Calculations on LaRh3B2 (space group P6/mmm) with GGA-PBE yield an enthalpy of formation of -0.66 eV atom⁻¹. With r2SCAN+rVV10, we obtain for Cs2LiScCl6 (space group P-3m1) an enthalpy of formation of -2.46 eV atom⁻¹. With HSEsol, we obtain for Cs2P3 (space group Fmmm) an enthalpy of formation of -0.52 eV atom⁻¹. With r2SCAN+rVV10, we obtain for Tl2HgTe2 (space group I-42d) an enthalpy of formation of -0.23 eV atom⁻¹. Calculations on EuRe2B6 (space group Immm) with r²SCAN yield an enthalpy of formation of -0.40 eV atom⁻¹. With r²SCAN, we obtain for La4Mn2Fe2O11 (space group P1) an enthalpy of formation of -2.80 eV atom⁻¹. Calculations on Bi2UO6 (space group P-3m1) with r2SCAN+rVV10 yield an enthalpy of formation of -2.23 eV atom⁻¹. Calculations on NaCdP (space group P63/mmc) with r²SCAN yield an enthalpy of formation of -0.40 eV atom⁻¹. With r²SCAN, we obtain for CuFe4Au3O12 (space group Im-3) an enthalpy of formation of -0.86 eV atom⁻¹. Calculations on monoclinic CuF2 (space group P21/c) with HSE yield an enthalpy of formation of -1.86 eV atom⁻¹. In the lab, it shows a formation enthalpy of -533 kJ/mol. Calculations on Os2ReS4Cl3 (space group I4/m) with GGA-PBE yield an enthalpy of formation of -0.54 eV atom⁻¹. With r²SCAN, we obtain for Na2Ag2SnO4 (space group C2/m) an enthalpy of formation of -1.19 eV atom⁻¹. Calculations on RbNaPb2Se3 (space group P-1) with GGA-PBEsol yield an enthalpy of formation of -0.73 eV atom⁻¹. Calculations on PrMg2PdGe (space group I4/mmm) with r²SCAN yield an enthalpy of formation of -0.73 eV atom⁻¹. Calculations on Zn2Ni3TeO8 (space group R-3m) with r²SCAN yield an enthalpy of formation of -1.33 eV atom⁻¹. With r2SCAN+rVV10, we obtain for cubic EuHfO3 an enthalpy of formation of -3.62 eV atom⁻¹. Calculations on MoO3·2H2O (space group P1) with r2SCAN+U+rVV10 yield an enthalpy of formation of -1.39 eV atom⁻¹. Experimentally, H2MoO4(H2O) (P21/c) has a formation enthalpy of -1360 kJ/mol (298 K, yellow form). With r2SCAN+U, we obtain for MnCrO4 (space group Cmmm) an enthalpy of formation of -1.94 eV atom⁻¹. Calculations on YPt2Al (space group P63/mmc) with r²SCAN yield an enthalpy of formation of -1.27 eV atom⁻¹. With r2SCAN+U, we obtain for SrSc2O4 (space group Cmcm) an enthalpy of formation of -3.70 eV atom⁻¹. Calculations on CaKrCl2 (space group R-3m) with r2SCAN+rVV10 yield an enthalpy of formation of -2.11 eV atom⁻¹. Calculations on Li(NH3)Br (space group P2_1) with optB86b-vdW yield an enthalpy of formation of -0.79 eV atom⁻¹. With r²SCAN, we obtain for AgInOCl2 (space group Pmmn) an enthalpy of formation of -1.23 eV atom⁻¹. With r2SCAN+U+rVV10, we obtain for LiFeCl4 (space group P2_1/c) an enthalpy of formation of -1.36 eV atom⁻¹. With r2SCAN+rVV10, we obtain for RbGeIO6 (space group P312) an enthalpy of formation of -1.21 eV atom⁻¹. Calculations on NaAlI4 (space group F222) with GGA-PBE yield an enthalpy of formation of -0.90 eV atom⁻¹. With r²SCAN, we obtain for Hg2NiWO6 (space group R3) an enthalpy of formation of -1.17 eV atom⁻¹. Calculations on Fr3SnBr5 (space group C2/c) with r2SCAN+rVV10 yield an enthalpy of formation of -1.62 eV atom⁻¹. With GGA-PBE, we obtain for IrP (space group P6_3/mmc) (non-spin-polarized) an enthalpy of formation of -0.31 eV atom⁻¹. Calculations on RbLi2YF6 (space group P4/n) with GGA-PBE yield an enthalpy of formation of -3.27 eV atom⁻¹. With HSE, we obtain for NaBaPtF (space group P4/nmm) an enthalpy of formation of -1.66 eV atom⁻¹. Calculations on Cs2AcBr5 (space group P21/m) with r2SCAN+rVV10 yield an enthalpy of formation of -2.20 eV atom⁻¹.